crystal  space group  functional  states at Fermi level with spin-orbit coupling [per eV per atom]
IrAuIn3  P2  r2SCAN  0.34
CaAuSn  Pnma  r2SCAN  0.29
Ba3AgTe2O9  P-3m1  r2SCAN  0.06
MgIrSb  F-43m  r2SCAN  0.59